Relaxed structures from a DFT study of the etch step *Ga + *SbH2 + HCl(g) → *Ga-Cl + SbH3(g) (HCl turning SbH2 into SbH3; once the site has reacted with 2 HCl) on bare GaSb(110)

They can include metastable forms, forms that only their symmetry keeps from distorting, and reference structures, such as a clean host or a free molecule. Many lattices were held, and may come from another functional. Learned potentials proposed many of the starting structures, and made any amorphous part.

A slab (2 Cl, 30 Ga, 2 H and 30 Sb atoms), relaxed in r2SCAN+rVV10 with the first 24 atoms held:
64
Lattice="12.9496 0 0 0 12.209 0 0 0 25" pbc="T T F"
Sb 2.157 4.775 6.002
Sb 6.475 4.777 6
Sb 10.793 4.775 6.002
Sb 2.159 10.876 6
Sb 6.475 10.875 6.001
Sb 10.791 10.876 6
Ga 0 3.484 6.759
Ga 4.317 3.487 6.758
Ga 8.633 3.487 6.758
Ga 0 9.585 6.756
Ga 4.316 9.586 6.758
Ga 8.633 9.586 6.758
Sb 0 1.48 8.437
Sb 4.318 1.482 8.436
Sb 8.632 1.482 8.436
Ga 2.156 6.043 8.356
Ga 6.475 6.041 8.355
Ga 10.794 6.043 8.356
Sb 0 7.59 8.443
Sb 4.316 7.584 8.438
Sb 8.634 7.584 8.438
Ga 2.16 12.147 8.351
Ga 6.475 12.145 8.352
Ga 10.789 12.147 8.351
Ga 0.006 3.005 10.607
Ga 4.302 3.015 10.601
Ga 8.65 3.038 10.589
Sb 2.156 4.56 10.58
Sb 6.469 4.553 10.557
Sb 10.805 4.561 10.582
Ga 0.003 9.118 10.603
Ga 4.307 9.173 10.572
Ga 8.639 9.152 10.589
Sb 2.137 10.691 10.585
Sb 6.478 10.705 10.616
Sb 10.809 10.679 10.581
Ga 6.468 6.199 12.631
Sb 4.297 1.481 12.744
Sb 8.628 1.469 12.713
Sb 0.001 7.535 12.731
Sb 4.254 7.622 12.72
Sb 0 1.49 12.784
Ga 2.153 5.979 12.828
Ga 10.799 5.976 12.829
Sb 8.686 7.599 12.753
Ga 2.158 12.13 12.834
Ga 10.79 12.127 12.82
Ga 6.455 12.136 12.898
Ga 0.005 9.55 14.391
Ga 4.312 9.613 14.433
Ga 8.631 9.613 14.437
Ga 0.029 3.501 14.484
Sb 6.105 4.65 14.759
Ga 9.246 2.83 14.861
Ga 3.961 2.963 14.892
H 7.691 3.97 15.049
Sb 2.144 4.827 15.228
Sb 10.855 4.833 15.241
Sb 2.132 10.867 15.194
Sb 6.472 10.873 15.248
Sb 10.82 10.862 15.179
H 6.196 5.699 16.106
Cl 8.798 1.659 16.64
Cl 4.261 1.718 16.667

A slab (3 Cl, 30 Ga, 3 H and 30 Sb atoms), relaxed in r2SCAN+rVV10 with the first 24 atoms held:
66
Lattice="12.9496 0 0 0 12.209 0 0 0 25" pbc="T T F"
Sb 2.157 4.775 6.002
Sb 6.475 4.777 6
Sb 10.793 4.775 6.002
Sb 2.159 10.876 6
Sb 6.475 10.875 6.001
Sb 10.791 10.876 6
Ga 0 3.484 6.759
Ga 4.317 3.487 6.758
Ga 8.633 3.487 6.758
Ga 0 9.585 6.756
Ga 4.316 9.586 6.758
Ga 8.633 9.586 6.758
Sb 0 1.48 8.437
Sb 4.318 1.482 8.436
Sb 8.632 1.482 8.436
Ga 2.156 6.043 8.356
Ga 6.475 6.041 8.355
Ga 10.794 6.043 8.356
Sb 0 7.59 8.443
Sb 4.316 7.584 8.438
Sb 8.634 7.584 8.438
Ga 2.16 12.147 8.351
Ga 6.475 12.145 8.352
Ga 10.789 12.147 8.351
Ga 4.341 9.226 10.522
Ga 4.296 2.993 10.647
Ga 8.656 3.023 10.597
Ga 12.942 3.007 10.586
Sb 2.154 4.542 10.554
Sb 6.474 4.526 10.551
Sb 10.802 4.568 10.6
Ga 8.649 9.141 10.617
Ga 12.925 9.131 10.587
Sb 2.127 10.667 10.557
Sb 6.5 10.746 10.632
Sb 10.799 10.704 10.596
Ga 6.485 6.145 12.631
Sb 4.335 7.629 12.599
Ga 2.221 6.069 12.7
Sb 0.013 7.545 12.709
Sb 4.224 1.426 12.826
Sb 0.014 1.538 12.758
Sb 8.625 1.497 12.758
Sb 8.711 7.552 12.767
Ga 2.086 12.057 12.812
Ga 10.803 12.165 12.839
Ga 10.847 5.938 12.894
Ga 6.469 12.14 12.962
Ga 0.018 9.537 14.397
Ga 4.36 9.524 14.374
Ga 8.672 9.584 14.428
Ga 0.163 3.418 14.654
H 7.965 4.367 14.81
Sb 6.21 4.644 14.819
Ga 3.21 2.753 14.912
Ga 9.183 2.925 14.891
Sb 2.183 5.116 15.136
Sb 2.198 10.763 15.169
Sb 10.839 10.87 15.182
Sb 10.955 4.782 15.311
Sb 6.489 10.789 15.259
H 6.454 5.922 15.943
Cl 1.337 1.841 16.172
H 5.57 2.827 16.259
Cl 8.446 1.86 16.659
Cl 4.684 1.996 16.846

A slab (3 Cl, 30 Ga, 3 H and 30 Sb atoms), relaxed in r2SCAN+rVV10 with the first 24 atoms held:
66
Lattice="12.9496 0 0 0 12.209 0 0 0 25" pbc="T T F"
Sb 2.157 4.775 6.002
Sb 6.475 4.777 6
Sb 10.793 4.775 6.002
Sb 2.159 10.876 6
Sb 6.475 10.875 6.001
Sb 10.791 10.876 6
Ga 0 3.484 6.759
Ga 4.317 3.487 6.758
Ga 8.633 3.487 6.758
Ga 0 9.585 6.756
Ga 4.316 9.586 6.758
Ga 8.633 9.586 6.758
Sb 0 1.48 8.437
Sb 4.318 1.482 8.436
Sb 8.632 1.482 8.436
Ga 2.156 6.043 8.356
Ga 6.475 6.041 8.355
Ga 10.794 6.043 8.356
Sb 0 7.59 8.443
Sb 4.316 7.584 8.438
Sb 8.634 7.584 8.438
Ga 2.16 12.147 8.351
Ga 6.475 12.145 8.352
Ga 10.789 12.147 8.351
Sb 2.154 4.542 10.547
Sb 6.463 4.484 10.53
Ga 4.335 9.238 10.515
Ga 8.676 3.014 10.605
Ga 12.948 2.999 10.587
Sb 10.81 4.564 10.592
Ga 12.936 9.12 10.597
Ga 8.649 9.158 10.606
Sb 2.124 10.676 10.561
Sb 10.809 10.704 10.599
Sb 6.499 10.755 10.643
Ga 4.265 2.964 10.666
Ga 6.475 6.294 12.427
Sb 4.279 7.669 12.619
Ga 2.231 6.007 12.735
Sb 0.036 7.524 12.719
Sb 0.02 1.548 12.762
Sb 8.608 1.489 12.762
Sb 8.751 7.569 12.774
Ga 2.094 12.072 12.815
Ga 10.812 12.175 12.84
Sb 4.199 1.473 12.878
Ga 10.872 5.914 12.888
Ga 6.406 12.168 12.968
Ga 0.031 9.531 14.391
Ga 4.364 9.56 14.413
Ga 8.662 9.61 14.431
Ga 0.224 3.401 14.684
Sb 6.397 4.861 14.793
Ga 9.346 2.826 14.9
H 8.094 4.518 15.01
Ga 3.308 2.628 15.169
Sb 2.274 5.036 15.161
Sb 2.185 10.786 15.179
Sb 10.849 10.863 15.175
Sb 10.999 4.78 15.302
Sb 6.496 10.824 15.279
H 5.875 3.36 15.416
Cl 1.175 1.832 16.211
H 6.247 5.783 16.218
Cl 8.578 1.81 16.661
Cl 4.593 1.824 16.759

A slab (3 Cl, 30 Ga, 3 H and 30 Sb atoms), relaxed in r2SCAN+rVV10 with the first 24 atoms held:
66
Lattice="12.9496 0 0 0 12.209 0 0 0 25" pbc="T T F"
Sb 2.157 4.775 6.002
Sb 6.475 4.777 6
Sb 10.793 4.775 6.002
Sb 2.159 10.876 6
Sb 6.475 10.875 6.001
Sb 10.791 10.876 6
Ga 0 3.484 6.759
Ga 4.317 3.487 6.758
Ga 8.633 3.487 6.758
Ga 0 9.585 6.756
Ga 4.316 9.586 6.758
Ga 8.633 9.586 6.758
Sb 0 1.48 8.437
Sb 4.318 1.482 8.436
Sb 8.632 1.482 8.436
Ga 2.156 6.043 8.356
Ga 6.475 6.041 8.355
Ga 10.794 6.043 8.356
Sb 0 7.59 8.443
Sb 4.316 7.584 8.438
Sb 8.634 7.584 8.438
Ga 2.16 12.147 8.351
Ga 6.475 12.145 8.352
Ga 10.789 12.147 8.351
Ga 0.008 3.007 10.608
Ga 4.301 3.004 10.607
Ga 8.645 3.019 10.602
Sb 6.468 4.543 10.556
Sb 10.8 4.549 10.569
Sb 2.159 4.559 10.582
Ga 0.003 9.13 10.594
Ga 4.306 9.176 10.571
Ga 8.633 9.162 10.577
Sb 2.136 10.699 10.589
Sb 6.474 10.71 10.62
Sb 10.807 10.685 10.583
Ga 6.467 6.2 12.62
Sb 8.626 1.44 12.724
Sb 12.945 7.55 12.726
Sb 4.255 7.627 12.721
Sb 8.672 7.615 12.718
Sb 4.299 1.472 12.753
Sb 12.93 1.49 12.789
Ga 2.147 5.997 12.817
Ga 10.781 6.009 12.776
Ga 2.149 12.136 12.844
Ga 6.448 12.111 12.927
Ga 10.788 12.093 12.851
Ga 12.947 9.549 14.41
Ga 4.313 9.607 14.446
Ga 0.052 3.505 14.485
Ga 8.636 9.479 14.572
Sb 6.087 4.661 14.751
Ga 9.199 2.828 14.86
Ga 3.954 2.97 14.886
H 7.658 3.938 15.029
Sb 2.147 4.847 15.225
Sb 10.835 4.824 15.165
Sb 10.812 10.846 15.203
Sb 2.13 10.864 15.196
Sb 6.478 10.842 15.272
H 6.199 5.679 16.118
H 9.594 6.741 16.25
Cl 4.26 1.746 16.674
Cl 8.81 1.701 16.676
Cl 8.747 7.658 16.704

A slab (3 Cl, 30 Ga, 3 H and 30 Sb atoms), relaxed in r2SCAN+rVV10 with the first 24 atoms held:
66
Lattice="12.9496 0 0 0 12.209 0 0 0 25" pbc="T T F"
Sb 2.157 4.775 6.002
Sb 6.475 4.777 6
Sb 10.793 4.775 6.002
Sb 2.159 10.876 6
Sb 6.475 10.875 6.001
Sb 10.791 10.876 6
Ga 0 3.484 6.759
Ga 4.317 3.487 6.758
Ga 8.633 3.487 6.758
Ga 0 9.585 6.756
Ga 4.316 9.586 6.758
Ga 8.633 9.586 6.758
Sb 0 1.48 8.437
Sb 4.318 1.482 8.436
Sb 8.632 1.482 8.436
Ga 2.156 6.043 8.356
Ga 6.475 6.041 8.355
Ga 10.794 6.043 8.356
Sb 0 7.59 8.443
Sb 4.316 7.584 8.438
Sb 8.634 7.584 8.438
Ga 2.16 12.147 8.351
Ga 6.475 12.145 8.352
Ga 10.789 12.147 8.351
Ga 4.284 9.208 10.544
Ga 0.002 2.992 10.609
Ga 4.289 3.033 10.599
Ga 8.665 3.036 10.599
Sb 6.475 4.548 10.554
Sb 2.137 4.567 10.588
Sb 10.814 4.566 10.59
Ga 0.002 9.091 10.625
Ga 8.657 9.152 10.584
Sb 2.114 10.702 10.588
Sb 6.484 10.692 10.603
Sb 10.822 10.676 10.58
Ga 6.451 6.331 12.512
Sb 4.306 1.417 12.713
Sb 8.662 1.433 12.711
Sb 4.196 7.644 12.667
Sb 8.726 7.597 12.736
Sb 0.005 1.555 12.8
Sb 12.929 7.531 12.791
Ga 2.096 12.136 12.843
Ga 10.861 12.13 12.811
Ga 10.801 5.907 12.892
Ga 2.133 5.958 12.863
Ga 6.492 12.108 12.884
Ga 4.281 9.587 14.411
Ga 8.661 9.597 14.421
Ga 12.94 9.583 14.438
Sb 6.141 4.782 14.63
Ga 4.017 3.135 14.659
H 7.742 4.094 14.739
Ga 9.178 2.841 14.856
Ga 0.028 3.168 14.924
Sb 6.467 10.803 15.212
Sb 2.147 10.881 15.209
Sb 10.798 10.905 15.197
Sb 2.117 4.802 15.26
Sb 10.862 4.766 15.29
H 6.281 5.651 16.091
Cl 0.073 1.73 16.617
H 6.13 1.847 16.598
Cl 8.179 1.873 16.634
Cl 4.802 1.854 16.784

A slab (3 Cl, 30 Ga, 3 H and 30 Sb atoms), relaxed in r2SCAN+rVV10 with the first 24 atoms held:
66
Lattice="12.9496 0 0 0 12.209 0 0 0 25" pbc="T T F"
Sb 2.157 4.775 6.002
Sb 6.475 4.777 6
Sb 10.793 4.775 6.002
Sb 2.159 10.876 6
Sb 6.475 10.875 6.001
Sb 10.791 10.876 6
Ga 0 3.484 6.759
Ga 4.317 3.487 6.758
Ga 8.633 3.487 6.758
Ga 0 9.585 6.756
Ga 4.316 9.586 6.758
Ga 8.633 9.586 6.758
Sb 0 1.48 8.437
Sb 4.318 1.482 8.436
Sb 8.632 1.482 8.436
Ga 2.156 6.043 8.356
Ga 6.475 6.041 8.355
Ga 10.794 6.043 8.356
Sb 0 7.59 8.443
Sb 4.316 7.584 8.438
Sb 8.634 7.584 8.438
Ga 2.16 12.147 8.351
Ga 6.475 12.145 8.352
Ga 10.789 12.147 8.351
Ga 4.285 9.201 10.549
Ga 0.002 2.994 10.607
Ga 4.29 3.035 10.598
Ga 8.668 3.038 10.597
Sb 6.477 4.548 10.552
Sb 2.138 4.567 10.587
Sb 10.816 4.57 10.592
Ga 0.001 9.094 10.622
Ga 8.656 9.16 10.579
Sb 2.117 10.7 10.588
Sb 6.481 10.695 10.604
Sb 10.823 10.68 10.581
Ga 6.465 6.327 12.512
Sb 4.302 1.423 12.714
Sb 8.663 1.444 12.715
Sb 4.208 7.641 12.674
Sb 8.732 7.605 12.729
Sb 0.003 1.563 12.802
Sb 12.939 7.534 12.787
Ga 2.092 12.141 12.84
Ga 10.86 12.136 12.815
Ga 10.806 5.92 12.89
Ga 2.143 5.957 12.859
Ga 6.493 12.119 12.882
Ga 0 9.58 14.437
Ga 4.285 9.596 14.409
Ga 8.665 9.603 14.419
Sb 6.136 4.792 14.636
Ga 4.011 3.147 14.654
H 7.729 4.099 14.805
Ga 9.178 2.855 14.862
Ga 0.024 3.189 14.92
Sb 6.472 10.811 15.209
Sb 2.15 10.887 15.208
Sb 10.804 10.903 15.197
Sb 2.116 4.813 15.261
Sb 10.86 4.785 15.292
H 6.241 5.684 16.087
Cl 0.069 1.741 16.605
H 6.146 1.853 16.598
Cl 8.202 1.854 16.632
Cl 4.818 1.868 16.785

A slab (3 Cl, 30 Ga and 29 Sb atoms), relaxed in r2SCAN+rVV10 with the first 24 atoms held:
62
Lattice="12.9496 0 0 0 12.209 0 0 0 25" pbc="T T F"
Sb 2.157 4.775 6.002
Sb 6.475 4.777 6
Sb 10.793 4.775 6.002
Sb 2.159 10.876 6
Sb 6.475 10.875 6.001
Sb 10.791 10.876 6
Ga 0 3.484 6.759
Ga 4.317 3.487 6.758
Ga 8.633 3.487 6.758
Ga 0 9.585 6.756
Ga 4.316 9.586 6.758
Ga 8.633 9.586 6.758
Sb 0 1.48 8.437
Sb 4.318 1.482 8.436
Sb 8.632 1.482 8.436
Ga 2.156 6.043 8.356
Ga 6.475 6.041 8.355
Ga 10.794 6.043 8.356
Sb 0 7.59 8.443
Sb 4.316 7.584 8.438
Sb 8.634 7.584 8.438
Ga 2.16 12.147 8.351
Ga 6.475 12.145 8.352
Ga 10.789 12.147 8.351
Sb 6.481 4.529 10.535
Ga 4.289 3.039 10.581
Ga 8.658 3.016 10.588
Ga 12.945 3.013 10.604
Sb 2.141 4.575 10.585
Sb 10.798 4.573 10.582
Ga 4.327 9.119 10.62
Ga -0.001 9.154 10.585
Ga 8.631 9.154 10.588
Sb 2.164 10.68 10.591
Sb 6.469 10.698 10.613
Sb 10.793 10.699 10.594
Ga 6.531 6.114 12.637
Sb 4.32 1.486 12.706
Sb 8.618 1.506 12.73
Sb 0.01 7.601 12.729
Sb 12.939 1.498 12.782
Ga 2.137 6.017 12.822
Ga 10.83 6.024 12.814
Sb 4.311 7.551 12.794
Sb 8.694 7.604 12.755
Ga 2.157 12.144 12.827
Ga 10.77 12.156 12.842
Ga 6.479 12.143 12.881
Cl 6.641 4.581 14.438
Ga 4.336 9.603 14.438
Ga 8.626 9.615 14.441
Ga 12.945 9.604 14.42
Ga 12.89 3.521 14.47
Ga 3.813 2.957 14.803
Ga 8.835 3.168 14.756
Sb 2.088 4.862 15.22
Sb 10.767 4.881 15.206
Sb 2.161 10.883 15.186
Sb 6.476 10.897 15.242
Sb 10.793 10.895 15.201
Cl 4.498 1.976 16.601
Cl 8.204 2.147 16.566

A slab (3 Cl, 30 Ga and 29 Sb atoms), relaxed in r2SCAN+rVV10 with the first 24 atoms held:
62
Lattice="12.9496 0 0 0 12.209 0 0 0 25" pbc="T T F"
Sb 2.157 4.775 6.002
Sb 6.475 4.777 6
Sb 10.793 4.775 6.002
Sb 2.159 10.876 6
Sb 6.475 10.875 6.001
Sb 10.791 10.876 6
Ga 0 3.484 6.759
Ga 4.317 3.487 6.758
Ga 8.633 3.487 6.758
Ga 0 9.585 6.756
Ga 4.316 9.586 6.758
Ga 8.633 9.586 6.758
Sb 0 1.48 8.437
Sb 4.318 1.482 8.436
Sb 8.632 1.482 8.436
Ga 2.156 6.043 8.356
Ga 6.475 6.041 8.355
Ga 10.794 6.043 8.356
Sb 0 7.59 8.443
Sb 4.316 7.584 8.438
Sb 8.634 7.584 8.438
Ga 2.16 12.147 8.35
Ga 6.475 12.145 8.352
Ga 10.789 12.147 8.35
Sb 6.471 4.533 10.536
Ga 0.004 3.017 10.602
Ga 4.293 3.028 10.579
Ga 8.662 3.039 10.583
Sb 2.15 4.576 10.583
Sb 10.807 4.576 10.585
Ga 0.006 9.15 10.587
Ga 8.621 9.114 10.621
Ga 4.318 9.152 10.589
Sb 2.157 10.699 10.594
Sb 6.481 10.694 10.612
Sb 10.787 10.672 10.585
Ga 6.416 6.11 12.645
Sb 4.333 1.506 12.716
Sb 8.629 1.482 12.702
Sb 12.936 7.589 12.726
Sb 0.007 1.499 12.778
Ga 2.121 6.02 12.821
Ga 10.806 6.009 12.826
Sb 8.636 7.549 12.798
Sb 4.254 7.602 12.756
Ga 10.791 12.14 12.814
Ga 2.179 12.164 12.834
Ga 6.468 12.141 12.878
Cl 6.305 4.575 14.434
Ga 4.32 9.617 14.439
Ga 8.61 9.605 14.435
Ga 12.945 9.605 14.393
Ga 0.066 3.515 14.474
Ga 9.174 2.92 14.809
Ga 4.117 3.147 14.753
Sb 2.192 4.867 15.211
Sb 10.866 4.851 15.224
Sb 2.147 10.894 15.186
Sb 6.469 10.899 15.24
Sb 10.788 10.884 15.176
Cl 8.505 1.929 16.607
Cl 4.772 2.133 16.559

A slab (3 Cl, 30 Ga and 29 Sb atoms), relaxed in r2SCAN+rVV10 with the first 24 atoms held:
62
Lattice="12.9496 0 0 0 12.209 0 0 0 25" pbc="T T F"
Sb 2.157 4.775 6.002
Sb 6.475 4.777 6
Sb 10.793 4.775 6.002
Sb 2.159 10.876 6
Sb 6.475 10.875 6.001
Sb 10.791 10.876 6
Ga 0 3.484 6.759
Ga 4.317 3.487 6.758
Ga 8.633 3.487 6.758
Ga 0 9.585 6.756
Ga 4.316 9.586 6.758
Ga 8.633 9.586 6.758
Sb 0 1.48 8.437
Sb 4.318 1.482 8.436
Sb 8.632 1.482 8.436
Ga 2.156 6.043 8.356
Ga 6.475 6.041 8.355
Ga 10.794 6.043 8.356
Sb 0 7.59 8.443
Sb 4.316 7.584 8.438
Sb 8.634 7.584 8.438
Ga 2.16 12.147 8.351
Ga 6.475 12.145 8.352
Ga 10.789 12.147 8.351
Sb 6.471 4.517 10.528
Ga 4.268 3.032 10.589
Ga 8.664 3.03 10.582
Ga 12.948 3.001 10.605
Sb 2.132 4.578 10.584
Sb 10.811 4.577 10.588
Ga 0.004 9.135 10.603
Ga 4.318 9.116 10.623
Ga 8.64 9.166 10.578
Sb 2.159 10.679 10.595
Sb 6.465 10.695 10.61
Sb 10.805 10.7 10.596
Ga 6.536 6.192 12.552
Sb 8.613 1.42 12.699
Sb 4.269 1.496 12.728
Sb 8.718 7.62 12.735
Sb 12.942 1.57 12.798
Ga 10.837 6.023 12.833
Sb 4.282 7.539 12.794
Sb 0.037 7.584 12.761
Ga 2.097 12.154 12.825
Ga 10.851 12.155 12.848
Ga 2.139 5.943 12.871
Ga 6.399 12.133 12.883
Ga 8.946 3.444 14.289
Cl 6.816 4.587 14.39
Ga 0.004 9.61 14.437
Ga 4.308 9.594 14.431
Ga 8.64 9.615 14.43
Ga 3.816 2.963 14.858
Ga 12.927 3.206 14.908
Sb 10.838 4.879 15.244
Sb 2.164 10.904 15.194
Sb 6.471 10.867 15.225
Sb 10.793 10.898 15.21
Sb 2.084 4.842 15.262
Cl 4.881 2.129 16.549
Cl 12.912 1.761 16.588

A slab (3 Cl, 30 Ga and 29 Sb atoms), relaxed in r2SCAN+rVV10 with the first 24 atoms held:
62
Lattice="12.9496 0 0 0 12.209 0 0 0 25" pbc="T T F"
Sb 2.157 4.775 6.002
Sb 6.475 4.777 6
Sb 10.793 4.775 6.002
Sb 2.159 10.876 6
Sb 6.475 10.875 6.001
Sb 10.791 10.876 6
Ga 0 3.484 6.759
Ga 4.317 3.487 6.758
Ga 8.633 3.487 6.758
Ga 0 9.585 6.756
Ga 4.316 9.586 6.758
Ga 8.633 9.586 6.758
Sb 0 1.48 8.437
Sb 4.318 1.482 8.436
Sb 8.632 1.482 8.436
Ga 2.156 6.043 8.356
Ga 6.475 6.041 8.355
Ga 10.794 6.043 8.356
Sb 0 7.59 8.443
Sb 4.316 7.584 8.438
Sb 8.634 7.584 8.438
Ga 2.16 12.147 8.351
Ga 6.475 12.145 8.352
Ga 10.789 12.147 8.351
Sb 2.143 4.548 10.541
Sb 6.47 4.463 10.543
Ga 4.335 9.223 10.532
Ga 8.692 2.999 10.607
Ga 12.945 2.992 10.601
Sb 10.811 4.561 10.586
Ga 12.931 9.131 10.59
Ga 8.64 9.166 10.601
Sb 2.127 10.687 10.582
Sb 10.805 10.709 10.597
Sb 6.485 10.756 10.645
Ga 4.246 2.969 10.657
Ga 6.537 6.416 12.262
Sb 8.594 1.468 12.744
Ga 2.192 6.022 12.718
Sb 0.014 7.537 12.699
Sb 4.296 7.635 12.666
Sb 0.005 1.554 12.788
Sb 8.787 7.587 12.795
Ga 2.105 12.114 12.832
Ga 10.812 12.172 12.845
Sb 4.192 1.53 12.883
Ga 10.876 5.885 12.893
Ga 6.378 12.195 12.954
Ga 0.032 9.533 14.381
Ga 4.366 9.583 14.412
Ga 8.654 9.649 14.441
Ga 0.175 3.394 14.733
Ga 9.284 2.802 14.881
Ga 3.434 2.859 15.126
Sb 2.138 5.117 15.143
Sb 2.181 10.795 15.177
Sb 10.861 10.867 15.185
Sb 10.885 4.77 15.313
Sb 6.483 10.866 15.271
Cl 1.311 1.896 16.21
Cl 8.687 1.678 16.631
Cl 4.919 2.29 16.602
